With r²SCAN, we obtain for an N vacancy near the interface of Si3N4 on the polar faces of Al0.25Ga0.75N (3.7 Å into the amorphous Si3N4 from interface 2, the N face, (000-1), of Al0.25Ga0.75N against Si3N4, at a site bonded to 3 Si) (remark: one site in one model; includes a wider rearrangement of the stack; the defect moves or rebonds away from this site; not converged with the cell's size; the same calculation in HSE06 missed its lab check) an effective correlation energy U (charge +2) of -2.18 eV.
Calculations on a Si dangling bond back-bonded to three O atoms near the SiO₂/Si(110) interface (4.3 Å into the amorphous SiO2 from interface 2) with HSE06 (remark: one site in one model; this method missed its lab check) yield an effective correlation energy U (charge 0) of 1.16 eV.
With HSE06, we obtain for V_O defect in the interface region of Si₂N₂O on Si(001) (2.8 Å into the amorphous Si2N2O from interface 2, at a site bonded to 2 Si) (remark: one site in one model; this method missed its lab check) an effective correlation energy U (charge +1) of -0.76 eV.
Calculations on O interstitial in 10:1:1 (In:Ga:Zn) amorphous In-Ga-Zn oxide (at a site where it rests at charge 0 as a peroxide ion, with O bonded to In at 2.29 Å, In at 2.37 Å, and O bonded to Zn at 2.07 Å, In at 2.18 Å, In at 2.30 Å) with DD-PBE0 (remark: a learned potential made the glass; not checked against measurements, and a related check on crystals missed; a single hole may be bound too weakly; one site in one model) yield an effective correlation energy U of 0.00 eV.
With HISS, we obtain for oxygen vacancy (V_O) close to the interface between amorphous HfO₂ and amorphous Al₂O₃ (1.9 Å into the amorphous Al2O3 from interface 2, at a site bonded to 3 Al + 1 Hf) (remark: one site in one model; a nearby site is lower; a lower state of another sort isn't counted; not converged with the cell's size; a lower structure may be missing; the same calculation in HSE06 missed its lab check) an effective correlation energy U (charge +1) of -1.44 eV.
With TASK, we obtain for a Si vacancy near the interface of SiO2 on 4H-SiC(11-20) (3.8 Å into the 4H-SiC from interface 2, at a site bonded to 4 C) (remark: one site in one model; the defect moves or rebonds away from this site; the same calculation in HSE06 missed its lab check) an effective correlation energy U (charge +1) of 0.84 eV, an effective correlation energy U (charge 0) of -0.95 eV and an effective correlation energy U (charge -1) of 0.96 eV.
Calculations on an O vacancy near the interface of amorphous HfO2 on monolayer WS2 (5.2 Å into the amorphous HfO2 from interface 1, at a site bonded to 4 Hf) with TASK (remark: one site in one model; includes a wider rearrangement of the stack; not converged with the cell's size; a lower structure may be missing; the same calculation in HSE06 missed its lab check) yield an effective correlation energy U (charge +1) of -2.13 eV.
With HISS, we obtain for interstitial H near the interface of amorphous SiO2 on amorphous InGaZnO4 (model 2) (5.0 Å into the amorphous SiO2 from interface 2, bonded to 1 O at charge +1, bonded to 1 Si at charge -1) (remark: one site in one model; the same calculation in HSE06 missed its lab check) an effective correlation energy U (charge 0) of -3.30 eV.
With HSE06 (relaxed in HSE06), we obtain for interstitial O₂ in a-InGaZnO with In:Ga:Zn = 3:2:1 (at a site beside a void where it rests at charge 0 as a triplet O2 molecule, with O bonded to no metal, and O bonded to In at 2.39 Å) (remark: a learned potential made the glass; not checked against measurements, and a related check on crystals missed; one site in one model) an effective correlation energy U of 0.27 eV.
With HISS, we obtain for a Ge dangling bond back-bonded to three Ge atoms near the nitrided GeO₂/Ge(001) interface (0.9 Å into the Ge from interface 2) (remark: one site in one model; the same calculation in HSE06 failed its lab check on Si and SiC) an effective correlation energy U (charge 0) of 0.56 eV.
With TASK, we obtain for a Ga vacancy near the interface of Al2O3 on GaN(0001) (0.8 Å into the GaN from interface 1, the Ga face, (0001), of GaN against Al2O3, at a site bonded to 3 N + 1 O) (remark: one site in one model; includes a wider rearrangement of the stack; not converged with the cell's size; a broken-symmetry spin state; the same calculation in HSE06 missed its lab check) an effective correlation energy U (charge -1) of 0.82 eV.
With HSE06 (relaxed in HSE06), we obtain for an interstitial O2 molecule in amorphous In-Ga-Zn oxide (In:Ga:Zn = 1:1:4) (at a site beside a void where it rests at charge 0 as a triplet O2 molecule, with O bonded to no metal, and O bonded to Zn at 2.30 Å) (remark: a learned potential made the glass; not checked against measurements, and a related check on crystals missed; one site in one model; includes a lasting rearrangement of the glass) an effective correlation energy U of 0.26 eV.
With r²SCAN, we obtain for self-trapped holes (a peroxide at charge +2) in amorphous Ga-Zn oxide (Ga:Zn = 5:1) (on atoms within a few Å of an O site at the top of the valence band, originally bonded to Ga at 1.88 Å, Ga at 1.91 Å, Zn at 1.92 Å) (remark: a learned potential made the glass; not checked against measurements, and a related check on crystals missed; a single hole may be bound too weakly; one site in one model; the holes would rather be in the valence band) an effective correlation energy U of -0.06 eV.
With HISS, we obtain for hydrogen interstitial close to the amorphous HfO₂/amorphous InGaZnO₄ interface (1.9 Å into the amorphous InGaZnO4 from interface 1, bonded to 1 O at charge +1, bonded to 1 O at charge -1) (remark: one site in one model; the H stays a proton, with its electrons on the stack's own atoms; a charge may be bound only by the small cell; its depth differs with its charge; the same calculation in HSE06 missed its lab check) an effective correlation energy U (charge 0) of -0.93 eV.
With HSE06, we obtain for N_O in a-InGaZnO₄ (cooling rate 3 K/ps) (at an O site originally bonded to Ga at 1.85 Å, Zn at 1.97 Å, Zn at 2.14 Å, In at 2.21 Å) (remark: a learned potential made the glass; not checked against measurements, and a related check on crystals missed; a single hole may be bound too weakly; one site in one model; includes a lasting rearrangement of the glass) an effective correlation energy U of 0.19 eV.
With r²SCAN, we obtain for interstitial H near the interface of Si₀.₇₅Ge₀.₂₅ on Si(001) with the Si₀.₇₅Ge₀.₂₅ coherently strained (8.3 Å into the Si0.75Ge0.25 from interface 1, bonded to 2 Si at charge +1, bonded to 1 Si at charge -1) (remark: one site in one model; the same calculation in HSE06 missed its lab check) an effective correlation energy U (charge 0) of -0.32 eV.
Calculations on O at an interstitial site in a-Ga₂O₃ (at a site where it rests at charge 0 as a peroxide ion, with O bonded to Ga at 1.88 Å, Ga at 2.08 Å, and O bonded to Ga at 1.88 Å, Ga at 2.01 Å) with HISS (remark: a learned potential made the glass; not checked against measurements, and a related check on crystals missed; a single hole may be bound too weakly; one site in one model; a lower form of another sort isn't counted) yield an effective correlation energy U of -0.91 eV.
With HISS, we obtain for self-trapped holes (a peroxide at charge +2) in amorphous In-Ga-Zn oxide (In:Ga:Zn = 1:1:2) (on atoms within a few Å of an O site at the top of the valence band, originally bonded to Zn at 1.93 Å, Zn at 1.97 Å, Zn at 1.98 Å, Zn at 2.04 Å) (remark: a learned potential made the glass; not checked against measurements, and a related check on crystals missed; a single hole may be bound too weakly; one site in one model) an effective correlation energy U of -1.18 eV.
With r²SCAN, we obtain for interstitial O₂ in amorphous Ga-Zn-O (Ga:Zn = 1:5) (at a site beside a void where it rests at charge 0 as a triplet O2 molecule, with O bonded to Zn at 2.29 Å, and O bonded to Zn at 2.44 Å) (remark: a learned potential made the glass; not checked against measurements, and a related check on crystals missed; one site in one model; includes a lasting rearrangement of the glass) an effective correlation energy U of 0.06 eV.
Calculations on oxygen vacancy (V_O) close to the interface between amorphous Al₂O₃ and amorphous InGaZnO₄ (4.3 Å into the amorphous Al2O3 from interface 1, at a site bonded to 4 Al) with HSE06 (remark: one site in one model; includes a wider rearrangement of the stack; a lower structure may be missing; this method missed its lab check) yield an effective correlation energy U (charge +1) of -0.01 eV.
Calculations on interstitial O₂ in amorphous Ga-Zn-O (Ga:Zn = 1:1) (at a site beside a void where it rests at charge 0 as a triplet O2 molecule, with O bonded to no metal, and O bonded to Zn at 2.39 Å) with HISS (remark: a learned potential made the glass; not checked against measurements, and a related check on crystals missed; one site in one model) yield an effective correlation energy U of 0.72 eV.
Calculations on an N vacancy near the interface of pseudomorphic Al0.25Ga0.75N on GaN(0001) (3.5 Å into the Al0.25Ga0.75N from interface 1, the Ga face, (0001), of GaN against Al0.25Ga0.75N, at a site bonded to 1 Al + 3 Ga) with r²SCAN (remark: one site in one model; the same calculation in HSE06 missed its lab check) yield an effective correlation energy U (charge +2) of -0.15 eV, an effective correlation energy U (charge +1) of 2.59 eV and an effective correlation energy U (charge 0) of 0.25 eV.
Calculations on interstitial H at the interfaces of SiO₂ on both polar surfaces of GaN (0.1 Å into the amorphous SiO2 from interface 2, the N face, (000-1), of GaN against SiO2, bonded to 1 N at charge +1, bonded to 1 Si at charge -1) with TASK (remark: one site in one model; the H stays a proton, with its electrons on the stack's own atoms; the same calculation in HSE06 missed its lab check) yield an effective correlation energy U (charge 0) of -1.61 eV.
With HISS, we obtain for nitrogen substituting for oxygen in amorphous indium gallium zinc oxide (In:Ga:Zn = 2:3:1) (at an O site originally bonded to Ga at 1.87 Å, In at 2.12 Å, In at 2.14 Å) (remark: a learned potential made the glass; not checked against measurements, and a related check on crystals missed; a single hole may be bound too weakly; one site in one model) an effective correlation energy U of 0.30 eV.
Calculations on oxygen vacancy (V_O) close to the interface between amorphous ZrO₂ and amorphous Al₂O₃ (2.0 Å into the amorphous Al2O3 from interface 2, at a site bonded to 3 Al + 1 Zr) with TASK (remark: one site in one model; includes a wider rearrangement of the stack; not converged with the cell's size; a lower structure may be missing; the same calculation in HSE06 missed its lab check) yield an effective correlation energy U (charge +1) of -1.06 eV.
Calculations on a Si vacancy near the interface of Si4O5N2 on Si(001) (5.0 Å into the Si from interface 2, at a site bonded to 4 Si) with HSE06 (remark: one site in one model; a nearby site is lower; a lower state of another sort isn't counted; this method missed its lab check) yield an effective correlation energy U (charge +1) of -0.07 eV.
Calculations on an interstitial O2 molecule in amorphous In-Ga-Zn oxide (In:Ga:Zn = 4:2:3) (at a site beside a void where it rests at charge 0 as a triplet O2 molecule, with O bonded to no metal, and O bonded to In at 2.59 Å) with HISS (remark: a learned potential made the glass; not checked against measurements, and a related check on crystals missed; one site in one model; includes a lasting rearrangement of the glass) yield an effective correlation energy U of 0.87 eV.
Calculations on interstitial O₂ in amorphous In-Ga-O (In:Ga = 1:5) (at a site beside a void where it rests at charge 0 as a triplet O2 molecule, with O bonded to no metal, and O bonded to no metal) with DD-PBE0 (remark: a learned potential made the glass; not checked against measurements, and a related check on crystals missed; one site in one model) yield an effective correlation energy U of 0.32 eV.
Calculations on N on O's site in amorphous In-Ga-Zn oxide (In:Ga:Zn = 2:1:2) (at an O site originally bonded to Zn at 1.98 Å, In at 2.08 Å, In at 2.09 Å) with HSE06 (relaxed in HSE06) (remark: a learned potential made the glass; not checked against measurements, and a related check on crystals missed; one site in one model) yield an effective correlation energy U of 0.36 eV.
Calculations on the oxygen interstitial (O_i) in the vicinity of the bixbyite In₂O₃(001)–amorphous Al₂O₃ interface (1.9 Å into the amorphous Al2O3 from interface 2, bonded to 2 Al + 1 In at charge +2, bonded to 4 Al at charge -2) with HISS (remark: one site in one model; the defect moves or rebonds away from this site; its depth differs with its charge; a lower state of another sort isn't counted; the same calculation in HSE06 missed its lab check) yield an effective correlation energy U (charge +1) of 0.72 eV.
With TASK, we obtain for a Si DB (Si2O≡Si•) near the Si(001)/nitrided SiO₂/HfO₂ interface (0.4 Å into the Si from interface 1, the upper (001) face of Si against SiO2) (remark: one site in one model; the same calculation in HSE06 failed its lab check) an effective correlation energy U (charge 0) of 1.05 eV.
With r²SCAN, we obtain for O interstitial in 5:1:3 (In:Ga:Zn) amorphous In-Ga-Zn oxide (at a site where it rests at charge 0 as a peroxide ion, with O bonded to Zn at 2.02 Å, Zn at 2.03 Å, In at 2.40 Å, and O bonded to In at 2.13 Å, In at 2.14 Å) (remark: a learned potential made the glass; not checked against measurements, and a related check on crystals missed; a single hole may be bound too weakly; one site in one model; includes a lasting rearrangement of the glass) an effective correlation energy U of -0.20 eV.